Simulation summary

| crystal | system | functional | remark | E_seg vs. substitutional solute in bulk Al₃Sc (E_seg < 0: segregation favored) [eV] |
|---|---|---|---|---|
| Ru substituting for Sc at the Σ3 (112)[1-10] symmetric tilt grain boundary in L12 Al3Sc | substituting for Sc 3.5 Å from the boundary plane, one solute atom per 1.64 nm² | r2SCAN | not checked against measurements | -0.43 |